Formula  Symmetry  Functional  Result
Ti₅Nb₂Rh  Fmm2  r2SCAN  calculated band gap 0.00 eV
Ca₃Cu₂Zn₄  C2/m  r2SCAN  elastic constant (C44) 19.6 GPa; elastic constant (C55) 11.4 GPa; elastic constant (C66) 24.0 GPa; elastic constant (C15) 0.4 GPa; elastic constant (C25) -6.7 GPa; elastic constant (C35) -7.9 GPa
TlAlW₂O₈  P3̄m1  r2SCAN  mean Bader charge (Tl) 0.87 e; mean Bader charge (Al) 2.62 e; mean Bader charge (W) 2.98 e; mean Bader charge (O) -1.18 e
Mg₅RhIr₂  Pbam  r2SCAN  unscreened plasma energy of free electrons 3.21 eV; least unscreened plasma energy over polarisations 2.54 eV; lowest plasmon 15.42 eV; plasmonic quality −ε1/ε2 at 633 nm 0.38; sunlight absorbed by an opaque piece 37 %; daylight through a 10 nm film 27 %
C₁₄H₈CuN₆O₂  P1̄  r2SCAN+rVV10  elastic constant (C45) -1.1 GPa; elastic constant (C46) -0.5 GPa; elastic constant (C56) 1.3 GPa
SbPoBr  P3m1  r2SCAN+rVV10  volume 33.7 Å³/atom
Tl₃Mn₂VF₉  P3̄m1  r2SCAN+U  distance to the next valence band of its spin 0.00 eV; distance to the valence top of the other spin 2.15 eV
AgAl₂O₂(PO₄)  C2/c  r2SCAN  distance to the next valence band 0.00 eV
Ti₃MoAs₄  P3̄m1  r2SCAN  calculated band gap 0.00 eV
Ba₂AlSi  Amm2  r2SCAN  interband ε2 (0.5 eV) 8.9; interband ε2 (0.75 eV) 12; interband ε2 (1 eV) 13; interband ε2 (1.25 eV) 14; interband ε2 (1.5 eV) 14; interband ε2 (2 eV) 12
Ca₅In₃  P6̄2m  r2SCAN  width of hyperbolic range 0.00 eV; mean interband ε2 from 800 to 2500 nm 36
Ba2CuAl  R3m  r2SCAN+rVV10  unscreened plasma energy of free electrons 2.76 eV; least unscreened plasma energy over polarisations 2.13 eV; lowest plasmon 7.84 eV; plasmonic quality −ε1/ε2 at 633 nm 1.1; sunlight absorbed by an opaque piece 40 %; daylight through a 10 nm film 54 %
RhIr2Zn  C2/m  r2SCAN  field gradient Vzz (Rh) 6.29 ×10²¹ V/m²; field gradient's asymmetry (Rh) 0.76; field gradient Vzz (Zn) 3.32 ×10²¹ V/m²; field gradient's asymmetry (Zn) 0.40; quadrupole coupling size (Zn) 9.80 MHz; highest NQR line (Zn) 2.85 MHz
Ag2CdSnBr6  R3  r2SCAN+rVV10  distance to the next valence band 0.33 eV
Ni4Al  I4/m  r2SCAN with spin–orbit coupling  orbital moments (spins along c, Ni) 0.024 μB; orbital moments (spins along a, Ni) 0.031 μB
PdSn₆Bi₂  P6̄2m  r2SCAN+rVV10  plasma frequency 4.68 eV; rms Fermi velocity 7.46 ×10⁵ m/s; resistivity times mean free path 18.0 ×10⁻¹⁶ Ω m²; lowest plasma frequency 4.59 eV; highest plasma frequency 4.87 eV; resistivity times mean free path along best axis 15.9 ×10⁻¹⁶ Ω m²